According to DFT (PBEsol), Sb_S in a sheet of molybdenum sulfide MoS2 (Sb doping level: 4.17%) has a thickness excluding van der Waals radii of 3.658 angstrom, an average distance from the dopant site to its 3 nearest neighbors of 2.780 angstrom and a relative variation of the area per atom of 0.162 %.
According to DFT-LDA, a neutral Te-on-S antisite (next to 2 Bi and 4 Sc) in a sheet of ScBiSSeTe (20-atom cell) has a thickness excluding van der Waals radii of 6.804 angstrom, a mean radial displacement of the defect's first coordination shell (positive outward) of 0.142 angstrom and a largest atomic shift in the host crystal of 0.260 angstrom.
At the DFT (PBEsol) level, a neutral Sc vacancy in a sheet of GeBiScTe4 (28-atom cell) (remark: doubtful: the cell, or its vacuum, may be too small for this result) shows a thickness excluding van der Waals radii of 10.92 angstrom, a mean radial displacement of the defect's first coordination shell (positive outward) of 0.158 angstrom and a largest atomic shift in the host crystal of 0.823 angstrom.
At the DFT (PBEsol) level, Nb_W in a sheet of tungsten telluride WTe2 (Nb doping level: 12.5%) shows a thickness excluding van der Waals radii of 4.202 angstrom, an average distance from the dopant site to its 8 nearest neighbors of 2.815 angstrom and a relative variation of the area per atom of -0.038 %.
According to DFT (PBE), neutral Vac_H in a sheet of ZnH2O2 (35 atoms/cell) has a thickness excluding van der Waals radii of 4.036 angstrom, a mean radial displacement of the defect's first coordination shell (positive outward) of 0.127 angstrom and a largest atomic shift in the host crystal of 0.127 angstrom.
At the r2SCAN meta-GGA level, neutral S_Te (site 1 of 3) in a sheet of BiSb3S3Te3 (20 atoms/cell) shows a thickness excluding van der Waals radii of 7.048 angstrom, a mean radial displacement of the defect's first coordination shell (positive outward) of -0.046 angstrom and a largest atomic shift in the host crystal of 0.107 angstrom.
According to DFT (PBEsol), As_S (4-fold site) in a sheet of SrBiS2F (As doping level: 12.5%) has a thickness excluding van der Waals radii of 11.32 angstrom, an average distance from the dopant site to its 4 nearest neighbors of 2.903 angstrom and a relative variation of the area per atom of -0.302 %.
At the DFT-LDA level, neutral Vac_S in a sheet of zirconium sulfide ZrS2 (36 atoms/cell) shows a thickness excluding van der Waals radii of 3.109 angstrom, a mean radial displacement of the defect's first coordination shell (positive outward) of 0.385 angstrom and a largest atomic shift in the host crystal of 0.386 angstrom.